DFT results

Crystal, Space group, Method, Result, experiment
orthorhombic intermetallic LuNi2Cu2Be, No. 65, PBEsol, density 9.31 g cm⁻³; energy relative to competing phases 57 meV/atom; N(EF) 0.52 per eV per atom, -
cubic titanium antimonide Ti3Sb, No. 223, r²SCAN, density 6.17 g cm⁻³; energy relative to competing phases -31 meV/atom; crystal binding energy relative to isolated atoms 4.59 eV per atom; N(EF) 0.64 per eV per atom, -
trigonal calcium yttrium selenide CaY2Se3, No. 164, r²SCAN, density 5.13 g cm⁻³; energy relative to competing phases -3 meV/atom; N(EF) 0.31 per eV per atom, -
rhombohedral barium iridium oxide Ba4IrO6, No. 167, r²SCAN, density 7.25 g cm⁻³; energy relative to competing phases -9 meV/atom; crystal binding energy relative to isolated atoms 5.32 eV per atom, -
Ti4N3, I4/mmm, r²SCAN, density 5.15 g cm⁻³; energy relative to competing phases 43 meV/atom; crystal binding energy relative to isolated atoms 6.45 eV per atom; N(EF) 0.52 per eV per atom, -
orthorhombic C2ON2, No. 60, r²SCAN, density 3.42 g cm⁻³; energy relative to competing phases 449 meV/atom; crystal binding energy relative to isolated atoms 5.50 eV per atom, -
rock-salt CaO, Fm-3m, r²SCAN, density 3.39 g cm⁻³; energy relative to competing phases -968 meV/atom; crystal binding energy relative to isolated atoms 5.68 eV per atom, "density = 3.4 g/cm³ (298 K), cohesive energy = 1061 kJ/mol (atomization energy of the solid, per formula unit)"
CuAlSi2As4, Pc, r²SCAN, density 4.40 g cm⁻³; energy relative to competing phases 11 meV/atom; crystal binding energy relative to isolated atoms 3.77 eV per atom, -
monoclinic rubidium copper oxide Rb3CuO3, No. 14, r2SCAN+U, density 4.55 g cm⁻³; energy relative to competing phases 18 meV/atom, -
orthorhombic LiK2Si4As5Te2, No. 36, LDA, density 3.84 g cm⁻³, -
trigonal copper indium gallium oxide Cu2InGaO4, No. 164, r2SCAN+rVV10, density 6.42 g cm⁻³; energy relative to competing phases 73 meV/atom; crystal binding energy relative to isolated atoms 4.57 eV per atom, -
trigonal AlGaIn2SiTe4, No. 164, r2SCAN+rVV10, density 5.07 g cm⁻³; energy relative to competing phases 31 meV/atom; crystal binding energy relative to isolated atoms 3.35 eV per atom, -
trigonal hafnium oxide Hf2O, No. 164, PBEsol, density 13.73 g cm⁻³; energy relative to competing phases 66 meV/atom; N(EF) 0.25 per eV per atom, -
KBiO3, R-3c, r²SCAN, density 6.74 g cm⁻³; energy relative to competing phases 64 meV/atom; crystal binding energy relative to isolated atoms 3.56 eV per atom, -
rhombohedral zirconium iodide ZrI2, No. 166, r2SCAN+rVV10, density 6.17 g cm⁻³; energy relative to competing phases 25 meV/atom; crystal binding energy relative to isolated atoms 3.99 eV per atom, -
orthorhombic tin oxide SnO, No. 29, r2SCAN+rVV10, density 5.88 g cm⁻³; crystal binding energy relative to isolated atoms 4.56 eV per atom, "SnO (cubic or tetragonal): density = 6.446 g/cm³; SnO (tetragonal, P4/nmm): cohesive energy = 4.3188 eV per atom (0 K)"